Calculated properties

We ran DFT-r2SCAN on Mg<sub>2</sub>SbN (Cmcm) and found that its average volume per atom is 17.8 Å³/atom.

When SrY<sub>2</sub>Te<sub>4</sub> (P2/m) is calculated with r2SCAN+rVV10, the average volume per atom is 36.4 Å³/atom.

We ran r2SCAN+rVV10 on PbBi2Se4 (R-3m) (no spin) and found that its average volume per atom is 29.0 Å³/atom.

When Ag<sub>2</sub>HgAl<sub>2</sub> (I4/mmm) is calculated with r2SCAN+rVV10, the average volume per atom is 17.5 Å³/atom.

We ran HSE06+D3 on Ga<sub>8</sub>WO<sub>12</sub>Se<sub>2</sub> (Pm) and found that its average volume per atom is 11.6 Å³/atom.

When LuTaP<sub>2</sub> (P6<sub>3</sub>/mmc) is calculated with DFT-r2SCAN, the average volume per atom is 17.9 Å³/atom.

We ran DFT-r2SCAN on AlHF<sub>2</sub> (Cc) and found that its average volume per atom is 10.2 Å³/atom.

We ran DFT-r2SCAN on CuScSe<sub>2</sub> (C2/m) and found that its average volume per atom is 21.0 Å³/atom.